Calculated properties

Within r²SCAN, Cu3Ni4ZrO12 (Im-3, #204) is found to have a net magnetic moment μ of 0.25 μ_B/atom.
Within r²SCAN, YMnNi4 (F-43m, #216) is found to have a net magnetic moment μ of 0.94 μ_B/atom.